Calculated properties

## V_As–2F complex near the Al2O3/As-terminated GaAs(001) interface, 0.7 Å deep in GaAs, interface 1, top As-terminated GaAs(001)/Al2O3 interface
TASK results
remark: one site in one model; shallow levels aren't counted; includes a wider rearrangement of the stack; the defect moves or rebonds away from this site
preferred charge state in the p-type limit (Fermi level at the GaAs VBM): 1 e
stable charge state at the CBM of GaAs: -1 e

## interstitial H in the near-interface region of a pseudomorphic In0.5Ga0.5P/GaAs(001) heterostructure, 7.1 Å deep in GaAs (interface 1), coordination 1 As + 1 Ga in charge state +1, 1 Ga in charge state -1
HSE06 results
remark: one site in one model; shallow levels aren't counted
preferred charge state in the p-type limit (Fermi level at the GaAs VBM): 1 e
stable charge state at the CBM of GaAs: -1 e

## interstitial H near the HfO2/GaAs(110) interface, 1.9 Å into the GaAs from interface 2, the lower (110) face of GaAs against HfO2, bonded to 1 As + 1 Ga at charge +1, bonded to 1 Ga at charge -1
r2SCAN results
remark: one site in one model; shallow levels aren't counted; includes a wider rearrangement of the stack; its depth differs with its charge
preferred charge state in the p-type limit (Fermi level at the GaAs VBM): 1 e
stable charge state at the CBM of GaAs: -1 e